Nb<sub>3</sub>MoO<sub>8</sub> in C222 was studied in DFT-PBEsol, where its formation energy equals -2.49 eV per atom.
Within PBE+U, V3Ag4ZnO8 in C2/m is found to have a volume of 12.9 Å³ per atom.